Simulation summary

non-crystalline Ge₈S₄₉.₄Se₂₆.₆Si₁₆ by a learned potential => mass density 2.458 g/cm^3, atomic density 31.399 atoms/nm³, mean coordination number 2.492
non-crystalline Ge₃₃Se₅₉Te₈ by r²SCAN+rVV10 (remark: a learned potential made the glass) => mass density 4.32 g/cm^3
non-crystalline Ge₂₃S₁₃Sb₁₁Se₅₃ by r²SCAN+rVV10 (remark: a learned potential made the glass) => mass density 4.223 g/cm^3, Young's modulus (Y) 15.921 GPa, mean coordination number 2.590, average nearest-neighbor bond length 2.415 Å, formation energy per atom (E_form) -0.213 eV atom⁻¹
amorphous Si78B22 oxynitride with 12% N by r²SCAN+rVV10 (remark: a learned potential made the glass) => mass density 2.210 g/cm^3, Young's modulus (Y) 70.077 GPa, average cation coordination number 3.759, average nearest-neighbor bond length 1.595 Å, formation energy per atom (E_form) -2.604 eV atom⁻¹